DFT results

θ-aluminium oxide (space group C2/m), Y_Al–V_Al complex, lowest-energy structure on the migration pathway
functional: HSE06 hybrid DFT
remark: a rival form or path lies close; not checked against measurements
relaxation volume in charge state -3 with the Fermi level at the valence band maximum: 12.0 Å³
relaxation volume of the defect with charge -3, electron chemical potential at the CBM: -9.9 Å³

a-SiBCN (8 at.% H, Si28B24N54C8H10 supercell), reaction Si-N + CH3OH → Si-OCH3 + H-N of one molecule with one Si-N bond, at one 1.84 Å bond picked for a low transition state and for a low product, with the attacked Si bonded to 4 N, and the leaving N to 3 Si at angles of 108° and 129° to the bond, at the transition state
functional: r²SCAN+rVV10
remark: the glass is a bond-switching model
ν_imag (rest of the glass frozen): 118 cm^-1
d(Si–N) between the attacked and leaving atoms: 2.47 Å
internuclear distance r between the attacked silicon and the oxygen of the attacking molecule: 1.83 Å
distance of the transferred hydrogen atom from the molecule's oxygen atom: 1.00 Å
leaving N–transferred H separation: 1.71 Å

β-gallia, Gd_Ga center, charge-neutral, on the Ga(oct) sublattice
functional: r²SCAN + T-matrix
remark: not checked against measurements
lowest-lying phonon scattering resonance frequency, phase-shift derived, sharp or broad: 1.9 THz

low quartz (silicon dioxide), S_O–Zr_Si complex, charge -1, spin 1/2, about C1 symmetry, nucleus: Zr with 3 O at 1.97 to 2.00 Å and 1 S at 2.47 Å, part of the defect and with the most spin
functional: DD-PBE0 on HSE06 geometries
remark: hardly checked against measurements for such a metal; the orbital term is left out, and may be large; the isotropic part lacks core polarization
⁹¹Zr dipolar hyperfine term T (A∥ = a_iso + 2T): -10.2 MHz

Ru(MeCp)2 adsorbed on Ru(0001) precovered with 10.1 H per nm², cell cross-section 1.59 nm^2
functional: r²SCAN+rVV10//rev-vdW-DF2
remark: the same calculation in rev-vdW-DF2 missed its lab check on clean surfaces; the search may have missed a lower arrangement of the layer
adsorption energy E_ads (negative = bound): -1.45 eV
weakening of adsorption relative to the clean surface (positive if weaker): 0.19 eV

bond-breaking step that turns adsorbed CH3CHCCHCCHCH into adsorbed CH3CCCHCCHCH plus hydrogen adatom on Co/Si-terminated CoSi2(110)
functional: r²SCAN+rVV10//rev-vdW-DF2
remark: the same calculation in rev-vdW-DF2 missed its lab check
activation energy from the adsorbed reactant: 1.15 eV

a-SiOC (9 at.% C, H-free, Si42C10O64 supercell), reaction Si-O + HBr → Si-Br + H-O of one molecule with one Si-O bond, minimum over the sampled bonds of this type
functional: r²SCAN+rVV10
remark: barely checked against measurements; the glass is a bond-switching model; probably about 0.2 eV too low, to judge by coupled cluster on molecules
saddle-point energy (isolated molecule + pristine glass taken as zero): -0.02 eV

antiparallel bilayer of CdI2-type ZnBr2 on SnS2 in AbC CbA stacking, bottom-up stacking notation, uppercase anions, strained into a commensurate 1×1 cell
functional: rev-vdW-DF2
remark: not checked against measurements
electrostatic potential offset between vacuum plateaus (top minus bottom): 25.3 mV

a-InGaO (In:Ga = 3:1), O atom (of a hydroxyl; neighbours In at 2.19 Å (which has 6 O), In at 2.24 Å (6 O), In at 2.48 Å (6 O); H at 0.979 Å; 0.98 Å from the defect) at interstitial H (charge +1; as a hydroxyl; nearest metals In at 2.5 Å, In at 2.7 Å, In at 2.9 Å, In at 3.0 Å and In at 3.1 Å)
functional: r2SCAN meta-GGA
remark: not checked against measurements; a learned potential made the glass; without the cell's charged background, about 0.2 eV higher per unit of positive charge; with the core hole its sign may differ
ΔEB(O 1s, initial state) with respect to the pristine-film O average: 1.11 eV
initial-state contribution to the O 1s binding energy shift, referenced to the same atom with no defect present: 1.71 eV

(0001)-oriented wurtzite Al0.67Sc0.33N between shorted (110)-oriented tungsten electrodes, 8 cation planes thick, ordered alloy with zigzag chains of the rarer cation, bcc W strained to fit the film, abrupt single-domain model, with 1/3 N removed for each outermost cation at its top interface, polarized toward the top interface, at the interface that the polarization points toward
functional: r²SCAN+rVV10
remark: not checked against measurements
interlayer spacing between the last cation layer of the film and the first electrode layer: 2.49 Å
buckling of the first electrode layer: 0.36 Å
Bader charge per unit area of the electrode half nearer the interface: -4.59 e/nm²
average net Bader charge of the outermost N in the film: -2.21 e
max. height of film N above the film's terminating cation layer: -0.50 Å

C-type yttrium(III) oxide, Ge_Y–V_O complex, charge -3, on the Y site with 6 O at 2.25 to 2.33 Å, atom: Ge with 1 O at 1.94 Å and 2 Y at 2.81 to 2.88 Å, part of the defect
functional: PBEsol ΔSCF on r²SCAN geometries
remark: such values missed their lab check
Ge 2p core-level binding energy shift relative to substitutional Ge on the Y site in charge state +1: -4.42 eV

monoclinic HfO2(-111) hydroxylated to 2.3 bridged and 2.3 terminal OH groups/nm², C atom (in C8H20N2OTa; bonded to N and 3 C) of the adsorbed product of the step O-Ta(NtBu)(NEt2)2* + H2O → O-Ta(NtBu)(NEt2)(OH)* + HNEt2 (earlier: Ta(NtBu)(NEt2)3 binds at O-H and loses NEt2 as HNEt2), surface coverage 0.76 nm⁻²
functional: HSE06 ΔSCF on r²SCAN+rVV10 geometries
remark: its lab check passed, but had no case like this; the product may have lower forms
binding energy Eb of the carbon 1s level with respect to the vacuum level of the surface without adsorbates (calibrated to one measured line): 290.74 eV